Q: What does HSE give for a V_{Ba}⁰ center (site 2 of 2) in trigonal Ba₃ScFe₂O₉ (space group P3̄m1) (pure-element reservoirs, 30-atom supercell) (remark: doubtful: it includes the strain energy of another functional's geometry)?
A: The defect formation energy is 9.68 eV.